Computed values

## Cu₂Pd₄CaSr₃Ge₆ (Cm)
vdW-DF2 results
remark: doubtful: it includes the strain energy of another functional's geometry
energy of mixing ΔE_mix (reference states: Ca₂Pd₂CuGe₃ and Sr₂Pd₂CuGe₃, both in space group Amm2): 0.771 meV/atom